amorphous oxide of indium and titanium, metal atomic ratio 5:1 | TASK (remark: a learned potential made the glass; not checked against measurements) | electron effective mass (mean): 0.350 m₀
N_O in amorphous In-Ga-Zn-O (In:Ga:Zn = 3:1:2), at an O site originally bonded to Zn at 1.94 Å, Ga at 1.95 Å, Zn at 2.06 Å, In at 2.24 Å | HSE06 (relaxed in HSE06) (remark: a learned potential made the glass; not checked against measurements, and a related check on crystals missed; one site in one model; may include the glass's own relaxation) | donor ionization energy (0/+): 0.25 eV | (−/0) CTL below the CBM: 1.26 eV | (−/+) CTL above the VBM: 1.38 eV | (0/+) CTL above the VBM: 1.88 eV | acceptor ionization energy (−/0): 0.87 eV
slab model of the orthorhombic Pca21 HfO2 (110) surface (free-standing, 8 cation layers), polar axis c, bare | r²SCAN+rVV10 (remark: not checked against measurements) | σ_surf along the 5.04 Å cell vector (tension-positive convention): -2.72 N/m | surface stress τ transverse to the 5.04 Å unit-cell edge (τ > 0 tensile): 0.77 N/m | magnitude of the surface stress fxy (x along the 5.04 Å cell edge): 0.01 N/m
Al atom dissolved interstitially in amorphous Ta2O5, charge +3, mean over cells | r²SCAN+rVV10 on r²SCAN geometries (remark: not checked against measurements; a learned potential made the glass; a lower path may be missing) | Em for migration 10 Å away from the lowest-energy site: 2.78 eV